{"formula": "substitutional chlorine impurity (Cl_O) in amorphous InGaZnO4 prepared by melt quenching at 270 K/ps", "case": "mean across sites", "xc": "HSE06", "remark": "a learned potential made the glass; not checked against measurements", "O vacancy filling energy relative to ½Cl2 (q = 0 empty, q = +1 filled, EF at the CBM, negative if exothermic) [eV]": -1.92}
{"formula": "substitutional N on the O site in amorphous Ga-Zn-O (Ga:Zn = 1:5)", "case": "mean across sites", "xc": "DD-PBE0", "remark": "a learned potential made the glass; not checked against measurements, and a related check on crystals missed", "O vacancy filling energy relative to ½N2 (q = +2 empty, q = -1 filled, EF at the CBM, negative if exothermic) [eV]": -2.02}
{"formula": "substitutional F on the O site in amorphous Ga-Zn-O (Ga:Zn = 2:1)", "case": "O site originally coordinated by two Ga at 1.84 and 1.88 Å and one Zn at 1.96 Å", "xc": "DD-PBE0", "remark": "a learned potential made the glass; not checked against measurements; one site in one model; includes a lasting rearrangement of the glass", "O vacancy filling energy relative to ½F2 (q = 0 empty, q = +1 filled, EF at the CBM, negative if exothermic) [eV]": -3.80, "O vacancy filling energy relative to ½F2 (q = +2 empty, q = +1 filled, EF at the CBM, negative if exothermic) [eV]": -6.09}